Computed values

According to r2SCAN, UAuAs2 in P4/nmm has a density of states within about 0.2 eV of the Fermi energy of 0.706 states/eV per atom, a spin polarisation in the vicinity of the Fermi level of 77.96 % and a maximum spin magnetic moment on a single atom of 2.276 μ_B.